DFT (PBE) gives Cu(100) homoepitaxy under +2% strain at 560 K and a deposition rate of 10 ML/s a terrace barrier of 0.589 eV and a descent barrier of 0.601 eV.

DFT (PBE) gives the Au/Pd(100) system at a strain of −2%, a growth temperature of 320 K and a deposition flux of 0.5 monolayers/s a terrace barrier of 0.553 eV and a descent barrier of 0.483 eV.

VASP (PBE) predicts that Pd grown at 0.02 ML/s on Pd(100) held at 470 K has a terrace barrier of 0.737 eV, a log10 of the islands per cm² of 12.04, a seed left bare at 1 ML of 19.2 % and an atoms swapped into the seed of 0.0 %.

VASP (PBE) predicts that Al on Al(100) at −2% strain, at 300 K and 10 ML/s has a terrace barrier of 0.418 eV, a descent barrier of 0.279 eV, a log10 of the islands per cm² of 12.93, a seed left bare at 1 ML of 3.39 % and an atoms swapped into the seed of 0.0 %.

VASP (PBE) predicts that Cu on Rh(100), at 320 K and 0.003 ML/s has a terrace barrier of 0.561 eV, a descent barrier of 0.402 eV, a log10 of the islands per cm² of 12.41, a seed left bare at 1 ML of 7.80 % and an atoms swapped into the seed of 0.0 %.

VASP (PBE) predicts that the Pd overlayer formed on Rh(100) at T = 400 K and F = 0.02 ML s⁻¹ has a terrace barrier of 0.694 eV, a log10 of the islands per cm² of 12.31, a seed left bare at 1 ML of 13.7 % and an atoms swapped into the seed of 0.0 %.

DFT (PBE) gives Ag on Ag(100), at 255 K and 0.5 ML/s a terrace barrier of 0.434 eV and a descent barrier of 0.500 eV.

VASP (PBE) gives the Cu overlayer formed on Pd(100) at T = 390 K and F = 0.3 ML s⁻¹ a terrace barrier of 0.666 eV, a descent barrier of 0.515 eV, a log10 of the islands per cm² of 12.81, a seed left bare at 1 ML of 0.964 % and an atoms swapped into the seed of 0.2 %.